rev-vdW-DF2 run on dissociation of adsorbed SiHF2 into adsorbed SiHF and F on Rh(111) (remark: not checked against measurements) finished: reaction energy (each species adsorbed separately) = 0.95 eV